Q: What does DFT (r2SCAN) give for the LaFeTeO6(10-11) surface (space group P312, No. 149) (remark: may be polar)?
A: The γ_surf is 1.08 J m-2.

Task: estimate the DFT (r2SCAN) result for YWN3 (space group C2/c, No. 15).
Answer: Wulff shape elongation 1.25, particle flatness (Wulff model) 1.201, area fraction of the dominant facet family in the Wulff shape 52 %, weighted surface energy γ̄ (Wulff shape) 1.26 J m-2, formation energy E_f of 5 nm NPs -1.045 eV atom⁻¹ and sphericity (Wulff construction) 0.88

Q: What does DFT (r2SCAN) give for CoNiSb2 (space group P-3m1)?
A: The formation energy per atom is -0.13 eV atom⁻¹.

Q: What does hybrid DFT (HSE06) give for ZrSnO4 (space group Cmmm, No. 65)?
A: The calculated direct gap E_g^dir is 3.93 eV.

Q: What does r2SCAN+rVV10 give for AgCuZnSiTe4 (space group I-4, No. 82)?
A: The formation energy per atom is -0.20 eV atom⁻¹.

Q: What does derived from HSE06, and from the study of doping limits (r2SCAN, against HSE06's band edges) give for Cd4ZnO5 (space group R3m, No. 160)?
A: The energy span from the hole-doping limit to the electron-doping limit is 2.41 eV.

Q: What does DFT (r2SCAN) give for thorium digermanide (space group Cmmm, No. 65)?
A: The formation energy per atom is -0.68 eV atom⁻¹.

Q: What does HSE06, as a correction to r2SCAN+rVV10 give for the Ag2HgSI2(310) surface (space group Cmc21, No. 36) (remark: about 0.6 eV less on a face of like energy)?
A: The ionisation potential at the HSE06 level is 6.54 eV and the HSE06 electron affinity of the most stable surface is 4.14 eV.

Q: What does r2SCAN+rVV10 give for Bi4B6O15 (space group C2/c, No. 15)?
A: The calculated E_g is 3.87 eV.

Q: What does hybrid DFT (HSE06) give for KC4O3N2H4Br (space group P21/c, No. 14)?
A: The calculated direct gap E_g^dir is 4.46 eV.

Q: What does DFT (r2SCAN) give for a dilute Zn dopant in CrB-type YGe?
A: The Zn solution energy E_sol is 0.10 eV, the solution energy of Zn at the solubility limit is 0.47 eV and the volume change per Zn solute atom is 2.3 Å^3.

Task: estimate the G0W0 from HSE06 result for AgCd2GaO4 (space group I-42m) (start: HSE06).
Answer: minimum direct G0W0 band gap (HSE06 starting point) 1.89 eV and excess of the smallest direct quasiparticle bandgap over the fundamental one in one-shot GW from HSE06 0.18 eV

Task: estimate the r2SCAN+rVV10 result for V_Hg (q = 0) in Hg4TeSe3 (space group Pmn21, No. 31).
Answer: ΔM_tot per vacancy 0.00 μ_B

Q: What does r2SCAN+rVV10 give for the Ag8Sn3WTe4S8(021) surface (space group Cm, No. 8)?
A: The γ_surf is 0.34 J m-2.

Task: estimate the DFT (r2SCAN) result for Na2Ni2B12O21 (space group C2/c, No. 15).
Answer: net magnetic moment μ 0.00 μB per atom

Task: estimate the DFT (r2SCAN) result for the La3SiBr3(110) surface (space group I4132, No. 214).
Answer: ΔE_ads of undissociated H2 at the r²SCAN level -0.21 eV

Task: estimate the DFT (r2SCAN) result for the sulvanite-type copper vanadium telluride(211) surface (remark: may be polar).
Answer: γ_surf 0.55 J m-2

Q: What does DFT (r2SCAN) give for Fe3CoAl4 (space group P4/mmm, No. 123) (no spin)?
A: The formation energy per atom is -0.19 eV atom⁻¹.

Task: estimate the r2SCAN+rVV10 result for stannite Cu2ZnGeSe4 (space group I-42m).
Answer: Wulff shape elongation 1, particle flatness (Wulff model) 1.163, weighted surface energy γ̄ (Wulff shape) 0.60 J m-2, formation energy E_f of 5 nm NPs -0.318 eV atom⁻¹ and sphericity (Wulff construction) 0.95

Task: estimate the r2SCAN+rVV10 result for the Ag2CdSiTe2Se2(100) surface (space group C2, No. 5).
Answer: ionization potential 5.00 eV

Task: estimate the DFT (r2SCAN) result for Th2NiSi3 (space group Fmmm, No. 69).
Answer: ρ_calc 8.44 g/cm3, energy above the convex hull of competing phases -51 meV atom⁻¹, E_coh 5.97 eV atom⁻¹ and total DOS at the Fermi energy 0.28 per eV per atom

Task: estimate the HSEsol result for Al35MoN36 (space group Cm, No. 8).
Answer: calculated E_g 1.12 eV

Task: estimate the r2SCAN with independent particles and HSE06's gap result for Hf3GeO8 (space group I-42m, No. 121) (gap: HSE06, wavelength: 589, thickness: 500).
Answer: polarization-dependent absorption edge shift 0.07 eV, absorption coefficient at 589 nm 0.00 per μm, theoretical maximum solar cell efficiency for a film 500 nm thick 0.0 %, ion-clamped dielectric constant within the independent-particle approximation (IPA) 4.19 and reciprocal dispersive power 51.5

Task: estimate the the study of doping limits (r2SCAN+rVV10, against HSE06's band edges) result for SrLa2Se4 (space group I-42d, No. 122).
Answer: upper limit of the Fermi level under n-type doping, measured down from the CBM 0.03 eV and p-type pinning energy relative to the VBM 1.09 eV